Calculated properties

hybrid DFT (HSE06) run on Ba2HgAsSb [P-1, triclinic], neutral point defect V_Ba (3-fold site), 30-atom cell, from the pure elements (remark: doubtful: it includes the strain energy of another functional's geometry) finished: energy of formation = 4.99 eV
DFT (PBEsol) run on RhCo3Al4 [P4/mmm, tetragonal], neutral point defect Al_Rh, 32-atom cell, from the pure elements (remark: doubtful) finished: energy of formation = 2.61 eV
hybrid DFT (HSE06) run on MgCuAs [P3m1, trigonal], neutral point defect V_Cu (10-fold site), 54-atom cell, from the pure elements (remark: doubtful: it includes the strain energy of another functional's geometry) finished: energy of formation = -0.19 eV
vdW-DF-cx run on InTeI [C2/m, monoclinic], neutral point defect V_In, 36-atom cell, from the pure elements (remark: doubtful: it includes the strain energy of another functional's geometry) finished: energy of formation = 2.68 eV
vdW-DF-cx run on LaRhAl11 [P-1, triclinic], neutral point defect V_Al (next to 10 Al), 26-atom cell, from the pure elements (remark: doubtful: it includes the strain energy of another functional's geometry) finished: energy of formation = 0.04 eV
r2SCAN+rVV10 run on WMoRu5Co [Amm2, orthorhombic], neutral point defect W_Mo, 32-atom cell, from the pure elements finished: energy of formation = -0.01 eV
SCAN+rVV10 run on Pt2Pd5Al [Pbam, orthorhombic], neutral point defect V_Al, 32-atom cell, from the pure elements (remark: doubtful: it includes the strain energy of another functional's geometry) finished: energy of formation = 4.35 eV
BEEF-vdW run on HfTa5C5 [C2/m, monoclinic], neutral point defect B_i, 33-atom cell, from the pure elements (remark: doubtful: it includes the strain energy of another functional's geometry) finished: energy of formation = -1.06 eV
r2SCAN+SOC run on Hf4TiCN4 [I4/m], neutral C-on-N antisite, 30-atom cell, from the pure elements (remark: doubtful: it includes the strain energy of another functional's geometry) finished: energy of formation = 1.24 eV
r2SCAN+rVV10 run on ordered MoS0.5SeTe0.5 [R3m, rhombohedral], neutral point defect S_Te, 24-atom cell, from the pure elements finished: energy of formation = -1.44 eV
DFT (PBEsol) run on HgSnS [P-1, triclinic], neutral point defect V_S, 36-atom cell, from the pure elements finished: energy of formation = 1.52 eV
BEEF-vdW run on Zr4RhCu3 [R-3m, rhombohedral], neutral point defect V_Zr (14-fold site), 32-atom cell, from the pure elements (remark: doubtful: it includes the strain energy of another functional's geometry) finished: energy of formation = 2.03 eV
r2SCAN+D3(BJ)-ATM+SOC run on ZrNbGa [P4/nmm, tetragonal], neutral point defect V_Nb, 24-atom cell, from the pure elements finished: energy of formation = 2.59 eV
DFT (r2SCAN) run on CaHf4S8 [R-3m, rhombohedral], neutral point defect V_Hf (site 1 of 2), 26-atom cell, from the pure elements finished: energy of formation = 4.81 eV
hybrid DFT (HSE06) run on Ca3Ni8In [R3m, rhombohedral], neutral point defect V_Ni (site 3 of 4), 36-atom cell, from the pure elements (remark: doubtful: it includes the strain energy of another functional's geometry) finished: energy of formation = 1.22 eV
WC run on La2Rh3AlSi4 [P-4m2], neutral Rh vacancy (5-fold site), 30-atom cell, from the pure elements (remark: doubtful: it includes the strain energy of another functional's geometry) finished: energy of formation = 2.34 eV
DFT (PBEsol) run on Rb2OsF2Cl4 [C2/m, monoclinic], neutral point defect V_Rb, 36-atom cell, from the pure elements finished: energy of formation = 3.45 eV
SevenNet-l3i5 (machine-learned potential) run on RbLiSiF6 [P312], neutral F interstitial, 27-atom cell, from the pure elements finished: energy of formation = -0.16 eV
MACE-MPA-0 (machine-learned potential) run on Ti4C3O [Cmmm], neutral C vacancy (site 2 of 2), 32-atom cell, from the pure elements finished: energy of formation = 0.83 eV
DFT (PBEsol) run on Fr2NaTlCl6 [Fm-3m], neutral Tl-on-Fr antisite, 40-atom cell, from the pure elements finished: energy of formation = 2.46 eV
SevenNet-l3i5 (machine-learned potential) run on CsB3H8 [Cmcm, orthorhombic], neutral point defect V_H (site 1 of 3), 72-atom cell, from the pure elements finished: energy of formation = 0.64 eV
PET-OMat-S (machine-learned potential) run on TiTaW2 [P4mm, tetragonal], neutral point defect H_i, 32-atom cell, from the pure elements finished: energy of formation = -0.56 eV
MACE-MPA-0 (machine-learned potential) run on YPt2Cu [P4/mmm], neutral Y-on-Pt antisite, 32-atom cell, from the pure elements finished: energy of formation = 1.87 eV
r2SCAN+SOC run on Zn7S6Se [Cm, monoclinic], neutral point defect V_Zn (site 3 of 7), 28-atom cell, from the pure elements (remark: doubtful: it includes the strain energy of another functional's geometry) finished: energy of formation = 4.47 eV
MS0 run on ordered W0.5Mo0.5S0.5SeTe0.5 [P3m1, trigonal], neutral point defect Se_Te (site 1 of 2), 48-atom cell, from the pure elements (remark: doubtful: it includes the strain energy of another functional's geometry) finished: energy of formation = -0.84 eV
PET-OMat-S (machine-learned potential) run on V5P3 [P6_3/mcm, hexagonal], neutral point defect C_i, 32-atom cell, P-rich finished: energy of formation = -0.97 eV
PET-OMAD-S (machine-learned potential) run on Mg4Y5Ag [P4/mmm, tetragonal], neutral point defect V_Y (site 2 of 3), 40-atom cell, from the pure elements finished: energy of formation = 1.59 eV
PET-OMat-S (machine-learned potential) run on LiCd2GaS4 [I-42m, tetragonal], neutral point defect V_Cd, 32-atom cell, from the pure elements finished: energy of formation = 3.96 eV
DFT (LDA) run on LuBiO4 [C2/c], neutral He interstitial, 24-atom cell, from the pure elements (remark: doubtful: it includes the strain energy of another functional's geometry) finished: energy of formation = 0.59 eV
DFT (r2SCAN) run on Sr2PtZn3Ga4 [P-4m2], neutral Pt-on-Zn antisite (5-fold site), 30-atom cell, from the pure elements (remark: doubtful) finished: energy of formation = -1.53 eV
DFT (PBEsol) run on ordered In0.25Al0.75P0.25As0.75 [Pm, monoclinic], neutral point defect P_i, 32-atom cell, from the pure elements finished: energy of formation = 2.64 eV
DFT (r2SCAN) run on FrNa2P [Pmmn, orthorhombic], neutral point defect V_P, 32-atom cell, from the pure elements finished: energy of formation = 2.83 eV